Calculated properties

Q: What does DFT-r2SCAN give for a Ga atom (neighbours O at 1.80, 1.83, 1.85 and 1.86 Å; nearest metal Ga at 2.97 Å) in In-Ga-Zn oxide (amorphous, 4:2:3 metal atomic ratio) (melt-quench model no. 5, without defects) (remark: not checked against measurements; a learned potential made the glass)?
A: The initial-state Ga 1s binding-energy shift (relative to its element's mean in the defect-free film) is -0.62 eV.

Task: estimate the DFT-r2SCAN result for a Ga atom (bonded to 4 O; 2.78 Å from the defect) at an O vacancy (charge +2; the missing O was bonded to 1 Ga and 2 Zn; nearest metals Zn at 1.9 Å, Ga at 2.4 Å, Zn at 2.5 Å, Ga at 2.8 Å and Zn at 3.6 Å) in In-Ga-Zn oxide (amorphous, 1:3:6 metal atomic ratio) (remark: not checked against measurements; a learned potential made the glass; without the cell's charged background, about 0.2 eV higher per unit of positive charge; with the core hole its sign may differ).
Answer: initial-state Ga 1s binding-energy shift (relative to its element's mean in the defect-free film) 0.15 eV and initial-state Ga 1s binding-energy shift (relative to the same atom without the defect) 0.01 eV

Q: What does DFT-r2SCAN give for a Ga atom (bonded to 4 O; 3.51 Å from the defect) at an O vacancy holding one H (charge -1; as H on metal; the missing O was bonded to 1 Ga and 2 Zn; nearest metals Ga at 1.8 Å, Zn at 2.1 Å, Zn at 2.6 Å, In at 2.9 Å and Ga at 3.1 Å) in reduced-density amorphous InGaZnO4 (ρ = 5.53 g cm⁻³) (remark: not checked against measurements; a learned potential made the glass; the structure isn't a minimum in HSE06; it may ionize in a larger cell; metals trap two of the electrons, and in HSE06 such forms are almost never as stable as charge +1; includes a lasting rearrangement of the glass; without the cell's charged background, about 0.2 eV higher per unit of positive charge; with the core hole its sign may differ)?
A: The initial-state Ga 1s binding-energy shift (relative to its element's mean in the defect-free film) is 0.19 eV and the initial-state Ga 1s binding-energy shift (relative to the same atom without the defect) is -0.03 eV.

Task: estimate the DFT-r2SCAN result for a Ga atom (bonded to 5 O; 3.82 Å from the defect) at interstitial H (charge -1; as H on metal; nearest metals In at 1.8 Å, In at 2.5 Å, In at 2.9 Å, In at 3.2 Å and Zn at 3.3 Å) in In-Ga-Zn oxide (amorphous, 2:1:3 metal atomic ratio) (remark: not checked against measurements; a learned potential made the glass; usually not the lowest form at this charge; without the cell's charged background, about 0.2 eV higher per unit of positive charge; with the core hole its sign may differ).
Answer: initial-state Ga 1s binding-energy shift (relative to its element's mean in the defect-free film) -0.09 eV and initial-state Ga 1s binding-energy shift (relative to the same atom without the defect) 0.00 eV

Q: What does DFT-r2SCAN give for a Ga atom (bonded to 5 O; 3.93 Å from the defect) at an O vacancy (charge 0; the missing O was bonded to 3 Ga; nearest metals Ga at 1.4 Å, Ga at 1.5 Å, Ga at 2.1 Å, Ga at 3.2 Å and Ga at 3.3 Å) in amorphous oxide of Ga and Zn in the atomic ratio 5:1 (remark: not checked against measurements; a learned potential made the glass; with the core hole its sign may differ)?
A: The initial-state Ga 1s binding-energy shift (relative to its element's mean in the defect-free film) is -0.08 eV and the initial-state Ga 1s binding-energy shift (relative to the same atom without the defect) is 0.07 eV.

Q: What does DFT-r2SCAN give for a Ga atom (bonded to 4 O; 3.89 Å from the defect) at an O vacancy (charge 0; the missing O was bonded to 2 In and 1 Ga; nearest metals In at 1.7 Å, In at 2.3 Å, Ga at 2.4 Å, Ga at 3.1 Å and Zn at 3.5 Å) in In-Ga-Zn oxide (amorphous, 3:1:2 metal atomic ratio) (remark: not checked against measurements; a learned potential made the glass; it may ionize in a larger cell; with the core hole its sign may differ)?
A: The initial-state Ga 1s binding-energy shift (relative to its element's mean in the defect-free film) is -0.29 eV and the initial-state Ga 1s binding-energy shift (relative to the same atom without the defect) is -0.11 eV.

Q: What does DFT-r2SCAN give for a Ga atom (bonded to 4 O; 3.48 Å from the defect) at interstitial H (charge -1; as a hydroxyl; nearest metals Ga at 2.5 Å, Ga at 2.5 Å, Ga at 2.6 Å, Ga at 2.7 Å and Ga at 2.7 Å) in amorphous Ga2O3 (remark: not checked against measurements; a learned potential made the glass; metals trap two of the electrons, and in HSE06 such forms are almost never as stable as charge +1; includes a lasting rearrangement of the glass; without the cell's charged background, about 0.2 eV higher per unit of positive charge; with the core hole its sign may differ)?
A: The initial-state Ga 1s binding-energy shift (relative to its element's mean in the defect-free film) is 0.03 eV and the initial-state Ga 1s binding-energy shift (relative to the same atom without the defect) is -0.03 eV.

Q: What does DFT-r2SCAN give for a Ga atom (neighbours O at 1.81, 1.85 and 1.91 Å; H at 1.60 Å; nearest metal Ga at 2.89 Å; 1.6 Å from the defect) at an O vacancy holding one H (charge +1; as H on metal; the missing O was bonded to 1 In and 2 Ga; nearest metals Ga at 1.8 Å, In at 2.0 Å, Ga at 2.7 Å, Ga at 3.0 Å and In at 3.2 Å) in amorphous oxide of In and Ga in the atomic ratio 1:1 (remark: not checked against measurements; a learned potential made the glass; without the cell's charged background, about 0.2 eV higher per unit of positive charge; with the core hole its sign may differ)?
A: The initial-state Ga 1s binding-energy shift (relative to its element's mean in the defect-free film) is -0.04 eV and the initial-state Ga 1s binding-energy shift (relative to the same atom without the defect) is 0.23 eV.

Task: estimate the DFT-r2SCAN result for a Ga atom (bonded to 4 O; 3.59 Å from the defect) at interstitial H (charge -1; as H on metal; nearest metals In at 1.8 Å, Zn at 2.0 Å, In at 2.8 Å, Ga at 2.9 Å and Zn at 3.2 Å) in In-Ga-Zn oxide (amorphous, 1:3:2 metal atomic ratio) (remark: not checked against measurements; a learned potential made the glass; usually not the lowest form at this charge; without the cell's charged background, about 0.2 eV higher per unit of positive charge; with the core hole its sign may differ).
Answer: initial-state Ga 1s binding-energy shift (relative to its element's mean in the defect-free film) -0.16 eV and initial-state Ga 1s binding-energy shift (relative to the same atom without the defect) 0.04 eV

Q: What does DFT-r2SCAN give for a Ga atom (with a share of the trapped electrons; neighbours O at 1.82, 1.96 and 1.97 Å; nearest metal Ga at 2.42 Å; 1.64 Å from the defect) at an O vacancy (charge 0; the missing O was bonded to 2 Ga and 2 Zn; nearest metals Ga at 1.6 Å, Ga at 1.7 Å, Zn at 2.6 Å, Zn at 2.8 Å and Zn at 3.3 Å) in amorphous oxide of Ga and Zn in the atomic ratio 1:2 (remark: not checked against measurements; a learned potential made the glass; includes a lasting rearrangement of the glass; with the core hole its sign may differ)?
A: The initial-state Ga 1s binding-energy shift (relative to its element's mean in the defect-free film) is 0.28 eV and the initial-state Ga 1s binding-energy shift (relative to the same atom without the defect) is 0.04 eV.